Q: What does r2SCAN+rVV10 give for a-Ge24Sb15Si16Te45 (remark: a learned potential made the glass)?
A: The harmonic heat capacity (500 K) is 0.250 J/(g K) and the harmonic heat capacity (600 K) is 0.252 J/(g K).

Q: What does DFT-r2SCAN give for B30Ti64W6 metallic glass (remark: a learned potential made the glass; this method failed its lab check)?
A: The total thermal conductivity at 300 K is 4.25 W/(m K), the electronic thermal conductivity at 300 K is 3.52 W/(m K) and the vibrational thermal conductivity at 300 K is 0.73 W/(m K).